Computed values

| Crystal | Space group | Method | Remark | Highest phonon wavenumber at q = 0 (without LO–TO splitting) [1/cm] |
|---|---|---|---|---|
| VAlLa3S7 | P63 | r2SCAN | without LO-TO splitting | 474 |